First-principles data

Formula & Space group & System & Method & Remark & Result \\
\hline
Al₇Te₁₀ & #155 & - & DFT-HSE06 & - & computed E_g (direct) 2.16 eV \\
Na₂NiO₄Pb & #15 & - & r²SCAN+U & - & theoretical density 6.64 g cm⁻³; formation energy ΔE_cp relative to the most competing phases 22 meV per atom \\
AlMoO₃ & #162 & - & DFT-r2SCAN & - & B_0 142 GPa \\
S₈V₄Zn & #216 & - & DFT-r2SCAN & - & average volume per atom 17.9 Å³/atom \\
In3GaSe3 & Pnnm & - & DFT-r2SCAN & - & B_0 28 GPa \\
Ba₃Pd₂S & #65 & - & DFT-r2SCAN & - & theoretical density 5.63 g cm⁻³; formation energy ΔE_cp relative to the most competing phases 50 meV per atom; atomisation energy per atom 4.03 eV atom⁻¹; density of states at the Fermi level 0.17 per eV per atom \\
Al₅O₁₈RhTe₃ & #35 & - & DFT-r2SCAN & - & B_0 228 GPa \\
Sn5PoTe4 & I4/m & - & DFT-HSE06 & - & computed E_g 0.08 eV \\
HfRh₂Sb₂Zr & #115 & (112) surface & DFT-r2SCAN & - & surface energy 1.72 J/m^2 \\
garnet Li₃O₁₂Te₂Y₃ & - & - & DFT-HSE06 & - & net spin moment 0.00 μB/atom \\
CrH₂ & #166 & - & HSE06+D3 & - & computed E_g 0.00 eV \\
NaPPb & #186 & (10-12) surface & r²SCAN+rVV10 & perhaps lowered by a distortion & surface energy 0.64 J/m^2 \\
C₂CuZn₃ & #156 & - & DFT-r2SCAN & - & G-modulus 39 GPa; E 100 GPa \\
KPOF5 & P-1 & (100) surface & r²SCAN+rVV10 & - & surface energy 0.23 J/m^2 \\
B₆HfTi₂ & #191 & spin-orbit: if heavy & the bands' velocities (r²SCAN, with PBEsol's spin-orbit correction) & - & Drude plasma energy at the r2SCAN level, with any correction for the spin-orbit interaction 3.83 eV \\
MgBeTi2V2O8 & C2221 & - & r²SCAN+U & - & computed E_g 1.38 eV \\